* AuCuSn2 [Pnnm, #58]: PBEsol formation enthalpy -0.14 eV/atom
* MnFe3B2 [Fmm2]: LDA formation enthalpy -0.42 eV/atom
* LiPd2AsO4 [P4/nmm, #129]: PBE formation enthalpy -0.97 eV/atom
* orthorhombic perovskite strontium hafnate [Pnma, #62]: vdW-DF-C09 (remark: doubtful: it includes the strain energy of another functional's geometry) formation enthalpy -3.74 eV/atom [experiment: formation enthalpy = -426.26 kcal/mol (298 K)]